First-principles data

r2SCAN+rVV10 shifted to the HSE06 gap run on Cl₂MgO₂Pb₂ [C2/m] finished: photon energy at which the direct absorption coefficient reaches 1 μm⁻¹ = 3.77 eV, theoretical optical absorption onset relative to Eg = 0.12 eV, photon energy at which the direct absorption coefficient reaches 10 μm⁻¹ = 4.77 eV, 589 nm absorption coefficient due to k-conserving transitions = 0.00 per μm, photovoltaic efficiency limit of a 0.5 μm film from direct optical transitions = 0.3 %
r2SCAN run on K₄LiNp₃O₁₂ [Im3̄m] finished: formation energy from the elements = -2.71 eV per atom
r2SCAN run on CuInO₆Te [P4₂nm] finished: Cu 3d electron count per atom (filled states) = 8.9, centre of gravity of the occupied Cu 3d states with respect to the top of the valence band = -3.60 eV, In 5s electron count per atom (filled states) = 0.5, centre of gravity of the occupied In 5s states with respect to the top of the valence band = -5.49 eV, In 5p electron count per atom (filled states) = 0.7, centre of gravity of the occupied In 5p states with respect to the top of the valence band = -3.86 eV
HSE06 run on Cu₃FeCmTi₃O₁₂ [R3̄] finished: largest absolute local magnetic moment on Cm (within atomic spheres) = 6.64 Bohr magnetons, magnitude of the largest Fe magnetic moment within atomic spheres = 4.05 Bohr magnetons, magnitude of the largest Cu magnetic moment within atomic spheres = 0.73 Bohr magnetons
r2SCAN+rVV10 shifted to the HSE06 gap run on Br₈InLaSn₂ [P2/m] finished: refractive index nb at 589 nm = 2.30, index of refraction at 589 nm for light polarized 42° from the c-axis = 2.31, 589 nm refractive index along an indicatrix axis inclined at 43° to a = 2.33
r2SCAN run on Al₂Au₃Mg₂ [C2/m] finished: λ_dip (reflectance) = 580 nm, reflectivity at the bottom of the spectral dip = 63 %
r2SCAN+U run on Mn₂O₆Zr [C2/m] finished: bandgap pressure coefficient αP = 15.8 meV/GPa, theoretical dE_g/d ln V = -3.09 eV, theoretical volume deformation potential of the minimum direct band gap = -4.58 eV, relative change in magnetic moment per unit volumetric strain, (dM/M)/(dV/V) = 0.44, K = 195 GPa
r2SCAN run on CuHoSb₂ [P4/nmm] finished: average QTAIM atomic volume of Ho = 17.1 Å^3, average QTAIM atomic volume of Cu = 14.9 Å^3, average QTAIM atomic volume of Sb = 29.0 Å^3
r2SCAN+rVV10 run on AgCl₆KMg₂ [C2/c] finished: energy above hull (E_hull) = 108 meV per atom, cohesion energy = 3.40 eV per atom, calculated density = 2.44 g/cm^3
r2SCAN run on EuIn₄ [C2/m] finished: width of the hyperbolic region = 0.00 eV, mean interband ε″ (800–2500 nm) = 49
r2SCAN+rVV10 run on Br₄Cs₂I₂Te [I4/mmm] finished: first-neighbor distance r(Te–Br) = 2.72 Å, first-neighbor distance r(Te–I) = 2.93 Å, first-neighbor distance r(Cs–Br) = 3.94 Å
r2SCAN+rVV10 run on FrMnSe₂ [C2/c] finished: absolute local spin moment on Mn including SOC = 3.50 Bohr magnetons
r2SCAN+rVV10 run on I₂Po₂Th [C2/m] finished: Th 6d electron count per atom (filled states) = 2.5, Th 5f electron count per atom (filled states) = 0.6, centre of gravity of the occupied Th 5f states with respect to the top of the valence band = -1.51 eV, Po 6p electron count per atom (filled states) = 4.1, centre of gravity of the occupied Po 6p states with respect to the top of the valence band = -1.92 eV, I 5p electron count per atom (filled states) = 5.2
r2SCAN shifted to the HSE06 gap run on H₇Li₃Ru [P4₂/mnm] finished: n⊥c (λ = 589 nm) = 2.02, nc(589 nm) = 2.08
r2SCAN run on LaO₄Pr₂Se₃Sm [Amm2] finished: formation energy from the elements = -3.05 eV per atom
r2SCAN run on Fe₅PtRh₂ [I4/mmm] finished: electric field gradient (EFG) Vzz at rhodium nuclei = 1.26 ×10²¹ V/m², rhodium electric field gradient (EFG) asymmetry parameter = 0.00
r2SCAN run on Cu₂Zn₃ [Fdd2] finished: Im ε_inter at ħω = 0.5 eV = 61, Im ε_inter at ħω = 0.75 eV = 64, Im ε_inter at ħω = 1 eV = 48, Im ε_inter at ħω = 1.25 eV = 36, Im ε_inter at ħω = 1.5 eV = 34, Im ε_inter at ħω = 2 eV = 28
r2SCAN run on AlNiPd [P4/nmm] finished: DOS at the Fermi level = 0.46 per eV per atom
r2SCAN run on La2Au4Zn3Ge [P-4m2] finished: width of the hyperbolic region = 0.00 eV, mean interband ε″ (800–2500 nm) = 48
r2SCAN+U run on CeF₆NaNi [P3̄1c] finished: separation between the lowest conduction band and the next one of the same spin = 0.00 eV, DOS effective mass m*_DOS (holes) = 41 mₑ, NV (300 K) = 6.7e+21 per cm³, spacing between the uppermost valence band and the next one of like spin = 2.95 eV
r2SCAN run on Y2Cu2Bi [P4/mbm] finished: reflectivity at 450 nm = 50 %, reflectivity at 550 nm = 52 %, reflectivity at 633 nm = 52 %, reflectivity at 650 nm = 53 %
r2SCAN run on cubic CaZrF6 [Fm-3m] finished: Pugh's ratio B/G = 2.52, vl = 5.97 km s⁻¹, transverse sound velocity = 3.04 km s⁻¹, vm = 3.41 km s⁻¹, Debye temperature = 377 K, lower limit of lattice thermal conductivity = 0.93 W/m·K
r2SCAN run on Ba₂GaPt₂ [C2/c] (remark: metallic, and in good metals electrons carry most of the heat) finished: Pugh's ratio B/G = 2.59, vl = 3.14 km s⁻¹, transverse sound velocity = 1.58 km s⁻¹, vm = 1.78 km s⁻¹, Debye temperature = 179 K, lower limit of lattice thermal conductivity = 0.40 W/m·K
r2SCAN run on LaMgZn [Pmma] finished: electric field gradient (EFG) Vzz at lanthanum nuclei = 16.0 ×10²¹ V/m², lanthanum electric field gradient (EFG) asymmetry parameter = 0.01, La quadrupolar coupling magnitude = 79.8 MHz, highest nuclear quadrupole resonance frequency of lanthanum = 17.1 MHz, electric field gradient (EFG) Vzz at magnesium nuclei = 1.41 ×10²¹ V/m², magnesium electric field gradient (EFG) asymmetry parameter = 0.11